Calculated properties

r2SCAN+rVV10 predicts that P<sub>2</sub>Se<sub>2</sub>S [C2] has a calculated direct band gap of 1.46 eV.

GGA-PBE predicts that the molybdenum antimonide Mo<sub>3</sub>Sb [Pm-3n] has a crystal density of 10.17 g cm⁻³, an E<sub>compound</sub> − E<sub>competing</sub> phases of 118 meV per atom, an E<sub>coh</sub> per atom of 5.29 eV atom⁻¹ and an electronic density of states at the Fermi level N(E<sub>F</sub>) of 0.65 per eV per atom.

GGA-PBEsol gives intermetallic Cs<sub>4</sub>PtAu<sub>3</sub> [C2/m] (wavelength: 1064, thickness: 10) a minimum plasma energy over polarizations of 1.42 eV, a reflectance R at λ = 1064 nm of 40 %, a −Re(ε)/Im(ε) at a wavelength of 1064 nm of 1.01, a L* of 60, an a* (redness/greenness) of 5 and a CIE b* of 2.

r2SCAN+rVV10 gives cotunnite-type SnCl<sub>2</sub> [Pnma] a crystal density of 4.01 g cm⁻³, an E<sub>compound</sub> − E<sub>competing</sub> phases of -232 meV per atom and an E<sub>coh</sub> per atom of 3.25 eV atom⁻¹. As measured, it has a density of 3.95 g/cm³ (given as specific gravity) and a cohesive energy of 3.13 eV per atom (heats of formation).

rev-vdW-DF2 predicts that HfTe3 [C2/m] has a crystal density of 8.12 g cm⁻³, an E<sub>compound</sub> − E<sub>competing</sub> phases of 205 meV per atom and an electronic density of states at the Fermi level N(E<sub>F</sub>) of 0.29 per eV per atom.

r2SCAN+rVV10 gives the magnesium gallium iodide MgGa<sub>2</sub>I<sub>8</sub> [C2/m] a formation energy per atom of -0.7 eV atom⁻¹.

r2SCAN with spin-orbit coupling gives tetradymite-type Bi<sub>2</sub>Te<sub>2</sub>Se an E<sub>inv</sub> (r2SCAN, negative for inverted bands) of -0.19 eV.

r2SCAN, averaged at 300 K gives LiSbS2 [Fd-3m] an average effective mass of holes of 1.18 m₀.

HSE gives the sodium lanthanum selenide NaLaSe<sub>2</sub> [R-3m] a volume of 29 Å³ per atom.

r²SCAN predicts that the calcium cadmium hydride Ca<sub>4</sub>Cd<sub>3</sub>H [I-4m2] has a crystal density of 4.01 g cm⁻³ and an E<sub>coh</sub> per atom of 2.10 eV atom⁻¹.

HSE predicts that the rubidium mercury bromide RbHgBr<sub>3</sub> [R-3c] has a calculated direct band gap of 0.57 eV.

r²SCAN gives half-Heusler MgNiBi a minimum over directions of the r2SCAN phonon-limited resistivity ρ at room temperature of 10.03 uOhm cm, a maximum-to-minimum directional resistivity ratio from the r²SCAN functional of 1, a ρ<sub>ph</sub>(77 K) from Ziman's formula with r2SCAN of 1.67 uOhm cm, a temperature coefficient of the phonon-limited resistivity at room temperature in r2SCAN of 0.36 % per K, a τ<sub>Drude</sub> (300 K, r2SCAN) of 15.1 fs and an unscreened plasma frequency ω<sub>p</sub> from the r²SCAN functional of 5.69 eV.

Boltzmann equation in r2SCAN predicts that the lithium beryllium antimonide LiBeSb [F-43m] (temperature: 300, grain: 50) has an isotropic average of the lattice thermal conductivity tensor at room temperature (Boltzmann transport, r2SCAN meta-GGA) of 10.11 W m⁻¹ K⁻¹ and a κ<sub>L</sub> (r2SCAN, T = 300 K, grain size 50 nm) of 5.0 W m⁻¹ K⁻¹.

the Bethe-Salpeter equation (on r2SCAN's bands) predicts that ZrNBr [Pmmn] has a BSE binding energy of the lowest singlet exciton of 0.311 eV, an E(first bright exciton) − E(S<sub>1</sub>) of 0.000 meV, a total oscillator strength f<sub>tot</sub> of the first bright exciton of 0.53 per nm³ and an energy of the lowest singlet exciton relative to the lowest triplet of 19.4 meV.

rev-vdW-DF2 gives the bismuth hafnium telluride BiHf<sub>4</sub>Te<sub>3</sub> [P-6m2] a volume of 24 Å³ per atom.

r²SCAN predicts that CdZr(BO<sub>3</sub>)<sub>2</sub> [R-3] has an electronic contribution to the dielectric constant from r2SCAN of 3.63.